Computed values

With r²SCAN, we obtain for F-43m GaAs containing 3.4×10²⁰ cm⁻³ of S_As defects (1.56% of As sites) (neutral dopants on a regular lattice, r2SCAN cell of the dopant-free crystal, SOC off) (remark: not checked against measurements) a number of free electrons per dopant of 1. With rev-vdW-DF2, we obtain for free-standing monolayer 1H-TaS2 with one S vacancy in the upper face (sheet supercell, N$_{atoms}$ = 47) a work function (upper face) of 5.92 eV. With HSE06 ΔSCF, we obtain for a Si atom (bonded to 1 H at 1.46 Å and 3 O at 1.61 to 1.62 Å; 1.2 Å into the amorphous SiO2 from the interface) in a stack of SiO2 on Si(111) (model 2) (remark: atoms' shifts narrowly missed their lab check; one small model of the interface; the frozen core made Si's shifts 12% too large in test molecules; includes this model's interface dipole) a core-level Si 2p binding-energy shift (relative to the mean line inside the Si) of 2.83 eV. With r2SCAN+rVV10, we obtain for wurtzite AlN alloyed with Ca and Si at 12.5% and 12.5% of the cation sites, respectively (fully relaxed Al$_{36}$Ca$_6$Si$_6$N$_{48}$ supercell, one special quasi-random structure) a volume per cation site of 21.89 Å³, a c/a ratio of 1.595 and a mean internal parameter u of 0.3830. With one-shot HSE06 on r2SCAN+rVV10 orbitals and geometries, we obtain for a free-standing (110) slab of polar orthorhombic (Pca21) ZrO$_2$ with 10 cation layers (without surface passivation, polar axis along [001]) (remark: not checked against measurements; the k-mesh can miss a band edge) an ionisation energy (mean of both faces) of 6.56 eV, an electron affinity (mean of both faces) of 1.40 eV and a computed band gap (counting any surface states) of 5.17 eV. Calculations on one impact of a neutral 5 eV O atom on uncovered ($\bar{1}$11) face of HfO$_2$ in the monoclinic phase (incident along the normal, aimed at a point 0.1 Å from the highest Hf atom, on a line that passes 1.69 Å from O at the top and 0.10 Å from Hf 0.9 Å below the top, slab at 0 K) with r2SCAN molecular dynamics (remark: the total energy wasn't well conserved; one trajectory, not a mean) yield a kinetic energy of the atoms that stay (at the run's end, after 179 fs) of 1.83 eV, a gain in potential energy (at the run's end, after 179 fs) of 1.42 eV and an energy carried off by the damping that stands for the surrounding solid (at the run's end, after 179 fs) of 0.14 eV. Calculations on orthorhombic Sr-Pt-In compound SrPtIn$_2$ in Cmcm, #63 (after r2SCAN structural relaxation, unit cell with a < c < b) with r2SCAN + spin-orbit coupling yield a ballistic conductance per area (across the (111) plane) of 0.380 ×10¹⁵ S/m². Calculations on the reaction O-Ti(NMe2)3* + H2O → O-Ti(NMe2)2(OH)* + HNMe2 (co-reactant's ligand exchange; following O-H* + Ti(NMe2)4 → O-Ti(NMe2)3* + HNMe2; the grafted Ti is bonded to two O of the surface) on amorphous InGaZnO4 with 6.9 OH per nm² (1.16 nm² cell) with r2SCAN+rVV10 (remark: one patch of a glass that a learned potential made) yield a zero-point correction to the activation barrier (from the adsorbed state) of -0.07 eV, a zero-point correction to the transition-state energy (relative to the separated reactants) of 0.04 eV, a zero-point correction to the adsorption energy before reaction of 0.11 eV and a zero-point correction to the reaction energy (from the separated reactants to the separated products) of 0.07 eV. Calculations on the reaction WOF4* + AlH2* → WOF3* + AlH2F* on W(110) with rev-vdW-DF2 yield a W-F distance in the transition state (breaking bond) of 2.39 Å, a F-Al distance in the transition state (forming bond) of 2.26 Å, a magnitude of the transition state's imaginary frequency (rigid slab) of 171 cm-1, a net Bader charge on the adsorbate in the transition state of -1.34 e and a zero-point correction to the forward barrier of -0.02 eV. With ωB97M(2)//PBE0-D3(BJ), we obtain for the gas-phase reaction Mo2Br8 → 2 MoBr4 (remark: not checked against measurements; a ground state's spin is unsure) a dissociation enthalpy at 298 K of 55.8 kJ/mol. Calculations on wurtzite AlN with B on 8.33% of the cation sites, with the dopants filling adjacent basal planes in turn (stress-free, Al44B4N48 cell, single domain) with HSE06 (remark: not checked against measurements) yield an elastic constant C11 of 405 GPa, an elastic constant C12 of 139 GPa, an elastic constant C13 of 115 GPa, an elastic constant C33 of 394 GPa and an elastic constant C44 of 126 GPa. Calculations on a free-standing 0.81 nm diameter [111] nanowire of RuAl in Pm-3m (20 atoms per repeat, as Al10Ru10, 300 K, current along the wire) with PBEsol + non-self-consistent spin-orbit coupling on rescaled r2SCAN geometries (remark: not checked against measurements; functionals differ widely on its moments) yield a ballistic conductance (Fermi level shifted by -0.2 eV) of 2.82 G₀, a ballistic conductance (Fermi level shifted by -0.1 eV) of 2.19 G₀, a ballistic conductance (Fermi level shifted by +0.1 eV) of 3.27 G₀ and a ballistic conductance (Fermi level shifted by +0.2 eV) of 2.38 G₀. With harmonic transition-state theory on r2SCAN+rVV10//rev-vdW-DF2, we obtain for Ru(C$_2$H$_5$)(ads) → Ru(C$_2$H$_4$)(ads) + H(ads) on the Ru(10$\bar{1}$1) surface (remark: the same calculation in rev-vdW-DF2 missed its lab check on barriers; the barrier may be too low, as DFT didn't follow the whole path) a log10 of the forward rate constant in s⁻¹ (200 °C) of 10.6, a log10 of the forward rate constant in s⁻¹ (300 °C) of 10.9, a log10 of the forward rate constant in s⁻¹ (400 °C) of 11.1 and a log10 of the backward rate constant in s⁻¹ (300 °C, per site at unit coverages) of 7.0. With ωB97X-D3(BJ), we obtain for gaseous AlMe(iBu)⁺ (singlet, cation of: isobutyl(methyl)aluminium) a Al-C distance (center to ligand) of 1.908 Å and a C-Al-C angle of 174 degrees. Calculations on an O atom (bonded to 4 Zn at 1.99 to 2.13 Å) in amorphous In-Zn oxide (In:Zn = 1:3) (defect-free, quenched sample 1) with r2SCAN with semicore states (remark: such values missed their lab check; a learned potential made the glass; the sign means little, as η is near 1) yield a quadrupole coupling C_Q of ¹⁷O of 2.69 MHz. Calculations on N on O's site in amorphous In-Ga-Zn oxide (In:Ga:Zn = 1:2:1) (at an O site originally bonded to Ga at 1.86 Å, In at 2.06 Å, In at 2.16 Å) with r²SCAN (remark: a learned potential made the glass; not checked against measurements, and a related check on crystals missed; a single hole may be bound too weakly; one site in one model; may include the glass's own relaxation) yield a transition level below conduction band (+1/0) of 0.92 eV, a transition level below conduction band (0/-1) of 0.46 eV, a transition level above valence band (+1/0) of 0.64 eV and a transition level above valence band (0/-1) of 1.11 eV. With ωB97M-V/C-PCM//B3LYP-D4 with no outer waters and a literature proton hydration energy, we obtain for the acid–base equilibrium C$_5$H$_8$NO$_4$⁻ ⇌ H⁺ + C$_5$H$_7$NO$_4$²⁻ in aqueous medium (ligand, in any protonation state: L-glutamate) (remark: the same calculation in ωB97M-V/SMD missed its lab check) a pKa at 25 °C of 15.8. With GGA-PBEsol, we obtain for polar orthorhombic (Pca21) ZrO$_2$ with Mg on 3.12% of the cation sites and compensating vacancies on 1.56% of the O sites (ε$_{biax}$ = +1%, (001) film, one Zr$_{31}$MgO$_{63}$ SQS, monodomain, axes: 1 long, 3 along P (P = 0 in fluorite)) (remark: not checked against measurements) an elastic constant C44 of 74 GPa, an elastic constant C55 of 68 GPa and an elastic constant C66 of 100 GPa. Calculations on gaseous GaMe2(NH3)⁺ (singlet, cation of: amminedimethylgallium) with ωB97X-D3(BJ) yield a Ga-C distance (center to ligand) of 1.926 Å, a Ga-N distance of 2.104 Å, a C-Ga-C angle of 149 degrees and a C-Ga-N angle of 105 degrees. Calculations on a complex of Ge on a lattice site and H at an interstitial site in cubic diamond (C) (most stable geometry for each charge state) with DD-r2SCAN yield a relaxation volume (charge +1, Fermi level at the valence band top) of 14.9 Å³, a relaxation volume (charge +1, Fermi level at the conduction band bottom) of 15.8 Å³, a slope of the formation energy with tensile biaxial strain in the (001) plane (charge +1, Fermi level at the valence band top, minimum over orientations) of -783 meV/%, a slope of the formation energy with tensile biaxial strain in the (001) plane (charge +1, Fermi level at the valence band top, maximum over orientations) of -779 meV/%, a slope of the formation energy with tensile strain under uniaxial stress along [110] (charge +1, Fermi level at the valence band top, minimum over orientations) of -459 meV/% and a slope of the formation energy with tensile strain under uniaxial stress along [110] (charge +1, Fermi level at the valence band top, maximum over orientations) of -312 meV/%. With r²SCAN, we obtain for tetragonal (P42/nmc) Hf$_{0.5}$Zr$_{0.5}$O$_2$:Ga with Ga at a cation-site fraction of 6.25% and compensating V_O at an O-site fraction of 1.56% (ε$_{xx}$ = ε$_{yy}$ = -2% referred to the polar phase's (111) plane, this phase's own lowest-energy orientation, one SQS realization, Hf$_{15}$Zr$_{15}$Ga$_2$O$_{63}$) (remark: not checked against measurements; the tetragonal cell is distorted, and is tetragonal only on average) a shortest edge of the pseudocubic cell of 5.089 Å, a middle edge of the pseudocubic cell of 5.104 Å and a longest edge of the pseudocubic cell of 5.254 Å. With rev-vdW-DF2, we obtain for the reaction Zr(CH3)Cp2* → Zr(CH3)(Cp)* + (Cp)* on Si-terminated ZrSi2(021) (axes c < a < b) (remark: this method puts whole depositions too far uphill) a reaction energy (each species adsorbed separately) of -0.24 eV. Calculations on the reaction Si-CH3 + H2O → Si-OH + CH4 of one molecule with one Si-CH3 bond in organosilica glass (SiCOH) with Si:CH3 = 3:1 (model composition Si$_{30}$C$_{10}$O$_{55}$H$_{30}$) (product geometry, one site chosen for a low TS energy (before reaction: bond length 1.83 Å, Si under attack bound to 3 O and 1 C, departing C bound to 3 H and 1 Si at 110°, 111° and 112° from the bond)) with r2SCAN+rVV10 (remark: the glass is a bond-switching model) yield a Bader charge of the attacked Si of 3.26 e and a Bader charge of the molecule's O of -1.46 e. Calculations on HfCl4 adsorbed on a full inhibitor layer of trimethoxy(propyl)silane (bound by Si(nPr)(OMe)3 + H* → SiC5H13O2* + CH4O; 2.0 per nm²), less one molecule per cell, on amorphous TiO$_2$ with 4.1 OH per 100 Å² of surface (A = 1.46 nm², P = 10 Pa) with transition-state theory on optB88-vdW//r2SCAN+rVV10 (remark: not checked against measurements; one patch of a glass that a learned potential made; with estimated vibrations) yield a log10 of the equilibrium fractional coverage by the intact molecule, ignoring reactions (250 °C) of 0.0.